Computed values

According to LDA, a Hf5N2(22-1) slab (C2/c, #15) has a surface formation energy of 2.2 J/m2.